Calculated properties

Compound; Symmetry; System; Theory; Remark; Mean density of states in a window of roughly ±0.4 eV centred on EF [states/eV per atom]
Al6SnAu intermetallic; P4/nmm; 2/2 superlattice; DFT-PBEsol; doubtful: the k-mesh, or the interpolation on it, may be too coarse; 0.420
LaGeSn; I-4m2; -; LDA+U; -; 0.489
In4Al2PNSb4; P-4m2; 2/2 superlattice; DFT (LDA); -; 0.129
WAs (tungsten arsenide); P63mc; -; DFT (r2SCAN); -; 0.928
1T-TiS2; -; -; DFT (LDA); -; 0.230
ordered NbAs0.25P0.75; Cm; -; DFT-PBEsol; -; 0.285
ordered Hf0.25Ti0.25Zr0.5N; Cm; 1/1 superlattice; DFT-PBE; -; 0.380
α-Ti; P63/mmc; -; SCAN; -; 1.092